Computed values

tetragonal In(101) on a cubic SrMg(110) substrate, fit 3; r2SCAN+rVV10; work of interfacial separation: 1.41 J/m^2; closest atomic contact across the interface: 3.02 angstrom; ΔΦ (In relative to SrMg): 0.968 eV